DFT results

amorphous In-Ga-Zn oxide (In:Ga:Zn = 5:1:6), 36 Zn atoms, defect-free, quenched sample 1
functional: r²SCAN
remark: not checked against measurements; a learned potential made the glass
initial-state Zn 1s core-level shift (CLS) from the mean binding energy of all Zn sites, averaged over the 23 with 4 O nearest neighbours: 0.03 eV
initial-state Zn 1s core-level shift (CLS) from the mean binding energy of all Zn sites, averaged over the 11 with 5 O nearest neighbours: -0.19 eV

wurtzite Al0.75Sc0.25N with Mg on 2.08% of the cation sites and Si on 2.08% of the cation sites, stress-free, one quasi-random Al34Sc12SiMgN48 cell
functional: r2SCAN+rVV10
low-frequency dielectric constant for E ⊥ c, clamped cell: 9.07
static dielectric tensor component ε_33 at fixed strain: 11.92

clean ruthenium (0001) surface, reaction MoO2Cl2 → MoO2Cl* + Cl*, lateral cell area 1.01 nm², under 10 Pa of gas
functional: transition-state theory on optB88-vdW//r2SCAN+rVV10
remark: r2SCAN+rVV10 missed its lab check on sticking probabilities; an upper limit; no saddle was found
log10 γ (γ = reaction probability per collision) at 250 °C: 0.0

antipolar Pbca Hf0.5Zr0.5O2 with a cation-site Ge fraction of 6.25% and an uncompensated O-site vacancy fraction of 1.56%, fully relaxed, single Hf15Zr15Ge2O63 SQS
functional: PBEsol
remark: not checked against measurements
energy relative to the polar orthorhombic Pca2_1 phase: -8.2 meV per formula unit